Simulation summary

We ran r²SCAN+rVV10 on Bi13O20 (I23) and found that its enthalpy of formation is -1.31 eV atom⁻¹. We ran DFT (r2SCAN) on YTe2 (C2/m) and found that its enthalpy of formation is -1.36 eV atom⁻¹. When KLaCr2O8 (P21/c) is calculated with r²SCAN+U, the enthalpy of formation is -2.37 eV atom⁻¹. When B32 NaIn is calculated with r²SCAN+rVV10, the enthalpy of formation is -0.24 eV atom⁻¹.